First-principles data

formula, system, functional, remark, ECoN in cation layer 7 (numbered from the positive face of the polarization), ECoN in cation layer 8 (numbered from the positive face of the polarization)
"slab model of the orthorhombic Pca21 Hf0.5Zr0.5O2 (011) surface (free-standing, 8 cation layers)", "polar axis: c, cation order: alternating Hf/Zr planes, cell: 1×2 (75 Å²), positive face: 1 F⁻ added per cell, negative face: 1 O replaced with F per cell", r2SCAN+rVV10, not checked against measurements, 6.4, 5.2
"slab model of the orthorhombic Pca21 HfO2 (101) surface (free-standing, 8 cation layers)", "peroxide-type oxygen adsorption on both sides, 1 O per side per 36 Å² cell, polar c-axis", r2SCAN+rVV10, not checked against measurements; it may have no barrier to the lower form; only metastable, 6.1, 5.7
"slab model of the orthorhombic Pca21 ZrO2 (111) surface (free-standing, 8 cation layers)", "polar axis along c, clean surfaces", r2SCAN+rVV10, not checked against measurements, 6.6, 5.6